gaseous Sc(SMe)3, name: tris(methanethiolato)scandium by binary-encounter-Bethe (BEB) theory on G0W0 levels//ωB97X-D3(BJ) (remark: not checked against measurements) => total electron-impact ionization cross section at 70 eV 25.9 Å², total electron-impact ionization cross section at 100 eV 24.4 Å², total electron-impact ionization cross section at 200 eV 18.5 Å², total electron-impact ionization cross section at 500 eV 10.5 Å², total electron-impact ionization cross section at 1000 eV 6.29 Å²
gaseous AsMe2(iPr), name: isopropyldimethylarsine by binary-encounter-Bethe (BEB) theory on G0W0 levels//ωB97X-D3(BJ) (remark: not checked against measurements) => total electron-impact ionization cross section at 70 eV 20.0 Å², total electron-impact ionization cross section at 100 eV 19.1 Å², total electron-impact ionization cross section at 200 eV 14.6 Å², total electron-impact ionization cross section at 500 eV 8.37 Å², total electron-impact ionization cross section at 1000 eV 5.02 Å²
gaseous TeMeCl, name: chloro(methyl)tellurium by binary-encounter-Bethe (BEB) theory on G0W0 levels//ωB97X-D3(BJ) (remark: not checked against measurements) => total electron-impact ionization cross section at 70 eV 12.2 Å², total electron-impact ionization cross section at 100 eV 11.4 Å², total electron-impact ionization cross section at 200 eV 8.49 Å², total electron-impact ionization cross section at 500 eV 4.74 Å², total electron-impact ionization cross section at 1000 eV 2.81 Å²
gaseous Te(CF3), name: (trifluoromethyl)tellurium by binary-encounter-Bethe (BEB) theory on G0W0 levels//ωB97X-D3(BJ) (remark: not checked against measurements) => total electron-impact ionization cross section at 70 eV 9.58 Å², total electron-impact ionization cross section at 100 eV 9.57 Å², total electron-impact ionization cross section at 200 eV 8.02 Å², total electron-impact ionization cross section at 500 eV 4.98 Å², total electron-impact ionization cross section at 1000 eV 3.10 Å²
gaseous Ti(O)H, name: hydridooxotitanium by binary-encounter-Bethe (BEB) theory on G0W0 levels//ωB97X-D3(BJ) (remark: not checked against measurements) => total electron-impact ionization cross section at 70 eV 6.68 Å², total electron-impact ionization cross section at 100 eV 6.57 Å², total electron-impact ionization cross section at 200 eV 5.39 Å², total electron-impact ionization cross section at 500 eV 3.29 Å², total electron-impact ionization cross section at 1000 eV 2.03 Å²
gaseous HfCl3(OPh), name: trichloro(phenoxo)hafnium by binary-encounter-Bethe (BEB) theory on G0W0 levels//ωB97X-D3(BJ) (remark: not checked against measurements) => total electron-impact ionization cross section at 70 eV 28.8 Å², total electron-impact ionization cross section at 100 eV 28.0 Å², total electron-impact ionization cross section at 200 eV 22.1 Å², total electron-impact ionization cross section at 500 eV 12.9 Å², total electron-impact ionization cross section at 1000 eV 7.80 Å²
gaseous ZnCl(NH2), name: amidochlorozinc by binary-encounter-Bethe (BEB) theory on G0W0 levels//ωB97X-D3(BJ) (remark: not checked against measurements) => total electron-impact ionization cross section at 70 eV 8.94 Å², total electron-impact ionization cross section at 100 eV 8.88 Å², total electron-impact ionization cross section at 200 eV 7.48 Å², total electron-impact ionization cross section at 500 eV 4.77 Å², total electron-impact ionization cross section at 1000 eV 3.03 Å²
gaseous SeH(SiH3), name: hydrido(silyl)selenium by binary-encounter-Bethe (BEB) theory on G0W0 levels//ωB97X-D3(BJ) (remark: not checked against measurements) => total electron-impact ionization cross section at 70 eV 9.45 Å², total electron-impact ionization cross section at 100 eV 8.68 Å², total electron-impact ionization cross section at 200 eV 6.33 Å², total electron-impact ionization cross section at 500 eV 3.47 Å², total electron-impact ionization cross section at 1000 eV 2.04 Å²
gaseous Cd(OH), name: hydroxocadmium by binary-encounter-Bethe (BEB) theory on G0W0 levels//ωB97X-D3(BJ) (remark: not checked against measurements) => total electron-impact ionization cross section at 70 eV 7.11 Å², total electron-impact ionization cross section at 100 eV 7.14 Å², total electron-impact ionization cross section at 200 eV 6.09 Å², total electron-impact ionization cross section at 500 eV 3.85 Å², total electron-impact ionization cross section at 1000 eV 2.41 Å²
gaseous InH2Ph, name: dihydrido(phenyl)indium by binary-encounter-Bethe (BEB) theory on G0W0 levels//ωB97X-D3(BJ) (remark: not checked against measurements) => total electron-impact ionization cross section at 70 eV 19.4 Å², total electron-impact ionization cross section at 100 eV 18.8 Å², total electron-impact ionization cross section at 200 eV 14.9 Å², total electron-impact ionization cross section at 500 eV 8.85 Å², total electron-impact ionization cross section at 1000 eV 5.41 Å²
gaseous MoCl3, name: molybdenum trichloride by binary-encounter-Bethe (BEB) theory on G0W0 levels//ωB97X-D3(BJ) (remark: not checked against measurements) => total electron-impact ionization cross section at 70 eV 15.2 Å², total electron-impact ionization cross section at 100 eV 14.6 Å², total electron-impact ionization cross section at 200 eV 11.4 Å², total electron-impact ionization cross section at 500 eV 6.57 Å², total electron-impact ionization cross section at 1000 eV 3.95 Å²
gaseous FeH2(CO), name: carbonyldihydridoiron by binary-encounter-Bethe (BEB) theory on G0W0 levels//ωB97X-D3(BJ) (remark: not checked against measurements; a ground state's spin is unsure) => total electron-impact ionization cross section at 70 eV 7.49 Å², total electron-impact ionization cross section at 100 eV 7.57 Å², total electron-impact ionization cross section at 200 eV 6.53 Å², total electron-impact ionization cross section at 500 eV 4.19 Å², total electron-impact ionization cross section at 1000 eV 2.66 Å²
gaseous InMe2Cl, name: chlorodimethylindium by binary-encounter-Bethe (BEB) theory on G0W0 levels//ωB97X-D3(BJ) (remark: not checked against measurements) => total electron-impact ionization cross section at 70 eV 14.5 Å², total electron-impact ionization cross section at 100 eV 14.0 Å², total electron-impact ionization cross section at 200 eV 11.1 Å², total electron-impact ionization cross section at 500 eV 6.61 Å², total electron-impact ionization cross section at 1000 eV 4.04 Å²
gaseous TiCl3(NEtMe), name: trichloro(ethylmethylamido)titanium by binary-encounter-Bethe (BEB) theory on G0W0 levels//ωB97X-D3(BJ) (remark: not checked against measurements) => total electron-impact ionization cross section at 70 eV 24.6 Å², total electron-impact ionization cross section at 100 eV 23.9 Å², total electron-impact ionization cross section at 200 eV 18.8 Å², total electron-impact ionization cross section at 500 eV 10.9 Å², total electron-impact ionization cross section at 1000 eV 6.61 Å²
gaseous SbF, name: antimony monofluoride by binary-encounter-Bethe (BEB) theory on G0W0 levels//ωB97X-D3(BJ) (remark: not checked against measurements) => total electron-impact ionization cross section at 70 eV 5.62 Å², total electron-impact ionization cross section at 100 eV 5.39 Å², total electron-impact ionization cross section at 200 eV 4.26 Å², total electron-impact ionization cross section at 500 eV 2.52 Å², total electron-impact ionization cross section at 1000 eV 1.53 Å²
gaseous AlCl(NHtBu), name: (tert-butylamido)chloroaluminium by binary-encounter-Bethe (BEB) theory on G0W0 levels//ωB97X-D3(BJ) (remark: not checked against measurements) => total electron-impact ionization cross section at 70 eV 20.8 Å², total electron-impact ionization cross section at 100 eV 19.9 Å², total electron-impact ionization cross section at 200 eV 15.4 Å², total electron-impact ionization cross section at 500 eV 8.86 Å², total electron-impact ionization cross section at 1000 eV 5.32 Å²